Simulation summary

formula; case; functional; mean B–O distance (defect B to 3 O neighbours) [Å]
α-beryllia; boron–vacancy defect pair (B(Be)–V(O)), charge state +1, C_3v symmetry; RPBE at r2SCAN's lattice; 1.531